marcasite FeTe2, hole carriers | r²SCAN + spin-orbit coupling (remark: The undoped crystal's own electrons and holes change the coefficient by 10 μV/K or more up to 10¹⁹ per cm³ at 600 K and up to 10²⁰ at 900 K, and the second set's often at heavier doping and lower temperature too. Those values hang on the gap, and on giving electrons and holes the same relaxation time. r2SCAN usually makes a gap too narrow) | Seebeck coefficient at 300 K (doping 1e+18 per cm³) 445 μV/K | Seebeck coefficient at 300 K (doping 1e+19 per cm³) 252 μV/K | Seebeck coefficient at 300 K (doping 1e+20 per cm³) 95 μV/K | Seebeck coefficient at 300 K (doping 1e+21 per cm³) 29 μV/K
monoclinic YLuO3 in No. 5 | r2SCAN (remark: signs depend on the cell's orientation) | piezoelectric strain coefficient (d34) -0.2 pC/N | piezoelectric strain coefficient (d36) 0.0 pC/N
tetragonal MgCu2GeTe4 in No. 121 | r²SCAN+rVV10 | highest phonon frequency 274 cm-1 | highest longitudinal phonon frequency at gamma 274 cm-1 | mean phonon frequency 138 cm-1 | Debye temperature of the mean phonon frequency 264 K | widest phonon gap 33 cm-1 | zero point energy 25.6 meV/atom
monoclinic CrAuSe4 in No. 10, at T = 600 K | r2SCAN | median speed (heat carriers along the best direction) 1.7 km/s | median lifetime (heat carriers along the best direction) 15 ps